HfPt4 [I4/m]; PBEsol; frequency of the lowest Γ-point optical mode (negative values denote imaginary frequencies) 100.1 cm^-1
Al2B6N5P3 [#156], -1.5% isotropic strain within the (0001) plane; PBEsol; frequency of the lowest Γ-point optical mode (negative values denote imaginary frequencies) 82.73 cm^-1
Hf2AgCu [#123]; PBEsol (remark: without LO-TO splitting); highest phonon wavenumber at q = 0 (without LO–TO splitting) 173 cm^-1
Sn3S2Se4 [#156]; rVV10 (remark: without LO-TO splitting); highest phonon wavenumber at q = 0 (without LO–TO splitting) 290 cm^-1